Sr2Si (100) with a CdTe (110) overlayer by r2SCAN+rVV10 with HSE06 band edges → hole barrier from CdTe into Sr2Si -1.04 eV, electron barrier from Sr2Si into CdTe -0.538 eV
NbP (001)/cubic PbTiO3 (110) by r2SCAN+rVV10 → shortest film–substrate distance 2.06 Å, interface dipole (ID) 0.738 eV
AuSn4 (010)/BaZrO3 (100) by r2SCAN+rVV10 → shortest film–substrate distance 2.16 Å, interface dipole (ID) 1.20 eV
2D heterostructure GeH/In2Se3-up by r2SCAN+rVV10 (remark: unreliable, as it has next to no gap) → areal binding energy 8.60 meV/Å^2, interlayer spacing 2.70 Å, interfacial dipole shift -0.518 eV
hexagonal C (0001)/CaF2 (111) by r2SCAN+rVV10 with HSE06 band edges (remark: this method failed a lab check: a barrier's change between two metals on one substrate) → ΦBn 4.38 eV, ΦBp 5.11 eV
Fm-3m Cu(111) on P-3m1 BaMg2P2(0001) by r2SCAN+rVV10 → shortest film–substrate distance 2.44 Å, interface dipole (ID) 1.95 eV
Tl (10-10)–single-layer arsenene interface by r2SCAN+rVV10 with HSE06 band edges (remark: this method failed a lab check: a barrier's change between two contacts, against spectra) → ΦBn 0.499 eV, ΦBp 1.61 eV
Lu2Si2O7 (010)/Ba3W2O9 (11-23) by r2SCAN+rVV10 → work of interfacial separation 1.14 J m⁻², shortest film–substrate distance 2.00 Å, interface dipole (ID) -0.426 eV